Calculated properties

TPSS predicts that a neutral Ir vacancy (V_Ir) (site 2 of 3) in Al6 Ir3 Rh1 (P3m1, #156) (supercell of 30 atoms) has a density of states within about 0.4 eV of the Fermi level of 0.445 states/eV per atom.
optPBE-vdW predicts that a neutral Te vacancy (site 3 of 4) in Mo3VSe4Te4 (P1) (24-atom cell) has a density of states within about 0.4 eV of the Fermi level of 0.470 states/eV per atom, a spin polarisation near the Fermi level of -4.16 %, a net spin moment of the cell of 0.706 μB and a largest spin moment on one atom of 0.321 μB.
HSE gives a vanadium atom occupying a Cr lattice site in Cr2 Rh1 (Fd-3m, #227) (1 out of 16) a density of states within about 0.4 eV of the Fermi level of 0.446 states/eV per atom.
HSE12 gives a Zn atom occupying an Ag lattice site (Zn_Ag) in Ag1 Cu3 (P4/mmm, #123) (x_Zn = 25%) a density of states within about 0.4 eV of the Fermi level of 0.197 states/eV per atom.
r²SCAN+D3(BJ)-ATM+SOC predicts that Sb substituting for Cu (site 2 of 2) in Cu3AsSe4 (I-42m) (1 in 12) has a density of states within about 0.4 eV of the Fermi level of 0.435 states/eV per atom.
HSE gives Pt5Au (P4/mmm) a density of states within about 0.4 eV of the Fermi level of 0.931 states/eV per atom.
GGA-PBEsol gives a Hf atom occupying a Zr lattice site (Hf_Zr) in As1 Na1 Te2 Zr2 (R-3m, #166) (1 out of 8) a density of states within about 0.4 eV of the Fermi level of 0.301 states/eV per atom.
DFT-LDA predicts that CsUTiTe5 (Pmma) has a density of states within about 0.4 eV of the Fermi level of 1.058 states/eV per atom, a spin polarisation near the Fermi level of 59.27 % and a largest spin moment on one atom of 1.590 μB.
HISS gives a neutral C interstitial defect (C_i) in Ag3 Al2 Sc1 (P6_3/mmc, #194) (supercell of 36 atoms) a density of states within about 0.4 eV of the Fermi level of 0.277 states/eV per atom.
MGGAC gives Al1 N1 Y3 (Pm-3m, #221) a density of states within about 0.4 eV of the Fermi level of 0.381 states/eV per atom.
r²SCAN+SOC gives Ga substituting for Cu (site 2 of 3) in eta2-AlCu (C2/m) (20% Ga) a density of states within about 0.4 eV of the Fermi level of 0.262 states/eV per atom.
GGA-PBEsol gives Co1 Hf3 Nb3 Sb2 (P-62m, #189) a density of states within about 0.4 eV of the Fermi level of 0.605 states/eV per atom, a shear modulus (Hill average) of 73.04 GPa, a Young's modulus (Hill average) of 190.0 GPa, an elastic constant C11 of 256.9 GPa, an elastic constant C12 of 119.6 GPa and an elastic constant C13 of 111.5 GPa.
r²SCAN+D3(BJ) gives a Cl atom occupying a Te lattice site (Cl_Te) (site 1 of 4) in Pd1 Pt5 Te12 (C2/m, #12) (1 out of 24) a density of states within about 0.4 eV of the Fermi level of 0.350 states/eV per atom.
r²SCAN predicts that Co6 Ir1 Rh3 Ru4 (Pm, #6) has a density of states within about 0.4 eV of the Fermi level of 1.024 states/eV per atom, a spin polarisation near the Fermi level of -33.44 % and a largest spin moment on one atom of 2.047 μB.
GGA-PBEsol gives Pt2 Ta5 Ti1 (P-4m2, #115) a density of states within about 0.4 eV of the Fermi level of 0.829 states/eV per atom.
HSE gives an Ag atom occupying a Cu lattice site (Ag_Cu) in Cu1 Hf1 P2 (P4/nmm, #129) (1 out of 8) a density of states within about 0.4 eV of the Fermi level of 0.224 states/eV per atom.
DFT-LDA predicts that a S atom occupying an O lattice site (S_O) in Ba2 Fe1 O6 Ru1 (Fm-3m, #225) (1 out of 24) (remark: not the ground state; doubtful) has a density of states within about 0.4 eV of the Fermi level of 0.566 states/eV per atom, a spin polarisation near the Fermi level of 28.65 % and a largest spin moment on one atom of 3.545 μB.
DFT-LDA predicts that V3Te2Se4 (Cm) has a density of states within about 0.4 eV of the Fermi level of 0.649 states/eV per atom.
r²SCAN predicts that a neutral Ta vacancy in TaMo2 (P-3m1) (36-atom cell) has a density of states within about 0.4 eV of the Fermi level of 0.605 states/eV per atom.
HSEsol gives Ag2 Hg1 Se2 Sn1 Te2 (Fmm2, #42) (remark: doubtful: the average over energy may be far from the value at the Fermi level itself, and can even change the other way) a density of states within about 0.4 eV of the Fermi level of 0.056 states/eV per atom.
vdW-DF-cx+U gives a Ta atom occupying a Ca lattice site (Ta_Ca) in Al1 Ca3 O1 (Pm-3m, #221) (1 out of 24) (remark: doubtful) a density of states within about 0.4 eV of the Fermi level of 0.463 states/eV per atom.
DFT-LDA predicts that a Ge atom occupying an As lattice site (Ge_As) in As1 Ni5 Si1 (P4/mmm, #123) (1 out of 4) has a density of states within about 0.4 eV of the Fermi level of 0.483 states/eV per atom.
HSE gives an Ag atom occupying a Ni lattice site (Ag_Ni) in Co3 Fe2 Ni1 Pt2 (C2, #5) (1 out of 4) (remark: doubtful: the cells may be in different spin or electronic states, so their differences needn't come from the stated change) a density of states within about 0.4 eV of the Fermi level of 0.348 states/eV per atom, a spin polarisation near the Fermi level of -48.10 %, a net spin moment of the cell of 53.86 μB and a largest spin moment on one atom of 3.403 μB.
SCAN+rVV10 gives Y4Ir7Ge6 (Im-3m) a density of states within about 0.4 eV of the Fermi level of 0.348 states/eV per atom.